Simulation summary

According to r²SCAN, orthorhombic AsBO₁₂SiTa₂Tl₂ in P2₁2₁2₁, no. 19 has a crystallographic density Dx of 7.00 g/cm^3, a decomposition energy (negative if stable) of 15 meV/atom and a crystal binding energy relative to isolated atoms of 5.95 eV/atom. Measurements on F4Ge (I-43m) find a density of 3.148 g/cm³ (solid). According to optB86b-vdW, orthorhombic F₄Ge in Cmce, no. 64 has a crystallographic density Dx of 4.04 g/cm^3.